First-principles data

Within DD-RSH-CAM, interstitial P in rhombohedral bismuth selenide (space group R-3m, rhombohedral) is found to have a P–Se nearest-neighbour bond length for charge +5 of 2.20 Å, a P–Se nearest-neighbour bond length for charge +3 of 2.28 Å, a P–Se nearest-neighbour bond length for charge +1 of 2.29 Å and a P–Se nearest-neighbour bond length for charge -1 of 2.21 Å.